Co3S4 (Fd-3m); DFT (PBE); energy of formation -0.4 eV per atom [observed: formation enthalpy = -359.2 kJ/mol (298 K)]
ReGa2 (P6_3/mmc); DFT (PBEsol); energy of formation 0.3 eV per atom
V3AlC2 (P6_3/mmc); optB88-vdW (remark: doubtful: it includes the strain energy of another functional's geometry); energy of formation -0.6 eV per atom
GeSi11 (Cm); DFT (PBEsol) (remark: doubtful: it includes the strain energy of another functional's geometry); energy of formation 0.0 eV per atom
Ag2PbTe3 (Cc); DFT-LDA (remark: doubtful: it includes the strain energy of another functional's geometry); energy of formation 0.0 eV per atom
WPtSe4 (P3m1); vdW-DF-C09; energy of formation -0.2 eV per atom
monoclinic sodium hydroxide (P2_1/m); DFT (PBEsol); energy of formation -1.4 eV per atom [observed: NaOH (α, Cmcm): formation enthalpy = -428 kJ/mol (298 K)]
ordered GaP0.25As0.25Sb0.5 (P1), ordering with P1 symmetry, 54% of pairs unlike; DFT-LDA; energy of formation -0.2 eV per atom
LaInScAlO6 (I-4); SevenNet-l3i5 (machine-learned potential); energy of formation -2.8 eV per atom
V3Mn3Sn2 (Pm); DFT (PBEsol); energy of formation -0.1 eV per atom
InMo3 (Fm-3m); PET-MAD-S 1.6 (machine-learned potential); energy of formation 0.3 eV per atom
InGa4Al3N8 (Cm); DFT (PBEsol) (remark: doubtful: it includes the strain energy of another functional's geometry); energy of formation -1.0 eV per atom
HfMo2N3 (C2/m), ordering with C2/m symmetry, 50% of pairs unlike; WC (remark: doubtful: it includes the strain energy of another functional's geometry); energy of formation -0.9 eV per atom
Sr3HfZr2O9 (P4/mmm); MACE-MPA-0 (machine-learned potential); energy of formation -3.4 eV per atom
Tl3Cu5O4 (Cm); rSCAN (remark: doubtful: it includes the strain energy of another functional's geometry); energy of formation -0.5 eV per atom
ordered In0.5Ga0.5S (R3m); revPBE (remark: doubtful: it includes the strain energy of another functional's geometry); energy of formation -0.5 eV per atom